Computed values

When half-Heusler HfCoSb (No. 216) is calculated with r2SCAN0, the calculated band gap is 2.3 eV.